With DFT-PBE, we obtain for PtSTe in P-6m2, hexagonal a density of states within about 0.2 eV of the Fermi level of 0.565 states/eV per atom.

Calculations on cubic trivanadium silicide (+0.5% biaxial strain in the (001) plane) with DFT-PBEsol (remark: doubtful: the average over energy may be far from the value at the Fermi level itself, and can even change the other way) yield a density of states within about 0.2 eV of the Fermi level of 1.481 states/eV per atom.

Calculations on PtCo2Si6 in P-3m1, trigonal (on the lattice of Co2NiSi6) with DFT-r2SCAN yield a density of states within about 0.2 eV of the Fermi level of 0.192 states/eV per atom.

Calculations on Mo2VSi6 in Fmmm, orthorhombic with WC yield a density of states within about 0.2 eV of the Fermi level of 0.353 states/eV per atom.

Calculations on indium monotelluride-II (at 3 GPa) with PBE+D3(BJ) yield a density of states within about 0.2 eV of the Fermi level of 0.427 states/eV per atom.

Calculations on Ni5Ge2Al3 in P4/mmm with DFT-PBE yield a density of states within about 0.2 eV of the Fermi level of 0.427 states/eV per atom.

With DFT-PBE, we obtain for Sn2CuAg5 in Pmm2, orthorhombic (-2% biaxial strain in the (100) plane) a density of states within about 0.2 eV of the Fermi level of 0.281 states/eV per atom and a mean in-plane stress, positive in tension of -2.231 GPa.

With PBE+D3(BJ), we obtain for SnVS3Se in P3m1, trigonal a density of states within about 0.2 eV of the Fermi level of 0.261 states/eV per atom, a spin polarisation near the Fermi level of 87.79 % and a largest spin moment on one atom of 1.118 μB.

With DFT-PBEsol, we obtain for ordered Cd0.5Zn0.5Te in R-3m, rhombohedral a density of states within about 0.2 eV of the Fermi level of 0.485 states/eV per atom and a mean Fermi velocity of 5.342 10⁵ m/s.

With DFT (LDA), we obtain for AuInSe2 in I4/mcm (remark: doubtful) a density of states within about 0.2 eV of the Fermi level of 0.267 states/eV per atom.

With vdW-DF-C09, we obtain for Zr2ScLi in Pmm2, orthorhombic (at 6 GPa) a density of states within about 0.2 eV of the Fermi level of 1.144 states/eV per atom.

Calculations on a sheet of HfZrBi2Br2 (+0.5% biaxial strain in its plane) with DFT-PBE yield a density of states within about 0.2 eV of the Fermi level of 0.510 states/eV per atom, an energy relative to the unstrained cell of 0.275 meV/atom and a mean in-plane stress, positive in tension of 0.310 N/m.

Calculations on PdFe2Ru in P4/mmm, tetragonal with DFT-PBE (remark: not the ground state) yield a density of states within about 0.2 eV of the Fermi level of 1.533 states/eV per atom, a spin polarisation near the Fermi level of -30.49 % and a largest spin moment on one atom of 2.989 μB.

With DFT-r2SCAN, we obtain for LiAg2 in P-62m (-3.6% uniaxial strain along [1-100]) (remark: doubtful: the k-mesh, or the interpolation on it, may be too coarse) a density of states within about 0.2 eV of the Fermi level of 0.239 states/eV per atom.

Calculations on NbWHfC3 in P3m1, trigonal with DFT-r2SCAN yield a density of states within about 0.2 eV of the Fermi level of 0.339 states/eV per atom.

With DFT-PBEsol, we obtain for SnTi in P63mc, hexagonal a density of states within about 0.2 eV of the Fermi level of 1.027 states/eV per atom, a spin polarisation near the Fermi level of 0.09 % and a largest spin moment on one atom of 0.879 μB.

With DFT-PBEsol, we obtain for RuNb in P-6m2, hexagonal a density of states within about 0.2 eV of the Fermi level of 1.135 states/eV per atom and a mean Fermi velocity of 4.130 10⁵ m/s.

With DFT-PBEsol, we obtain for Pb2AuZr in P4/nmm, tetragonal a density of states within about 0.2 eV of the Fermi level of 0.581 states/eV per atom.

With DFT-PBE, we obtain for Sr2CrReO6 in Fm-3m (-3.6% biaxial strain in the (111) plane) (remark: doubtful) a density of states within about 0.2 eV of the Fermi level of 0.221 states/eV per atom, a spin polarisation near the Fermi level of -99.50 % and a largest spin moment on one atom of 2.164 μB.

With DFT (LDA), we obtain for Ge3C in C2/m, monoclinic (+2% biaxial strain in the (010) plane) a density of states within about 0.2 eV of the Fermi level of 0.066 states/eV per atom.

Calculations on ZrHfMo2Si4 in Pmm2 with DFT-r2SCAN yield a density of states within about 0.2 eV of the Fermi level of 0.490 states/eV per atom.

Calculations on In2SiS in R3m, rhombohedral with DFT-PBEsol yield a density of states within about 0.2 eV of the Fermi level of 0.184 states/eV per atom and a mean Fermi velocity of 3.800 10⁵ m/s.

Calculations on CdSnTe2 in P4/mmm, tetragonal with LDA (VWN)+SOC yield a density of states within about 0.2 eV of the Fermi level of 0.258 states/eV per atom and a mean Fermi velocity of 6.292 10⁵ m/s.

With DFT-PBEsol, we obtain for BeGeSb2 in P3m1, trigonal a density of states within about 0.2 eV of the Fermi level of 0.164 states/eV per atom and a mean Fermi velocity of 4.941 10⁵ m/s.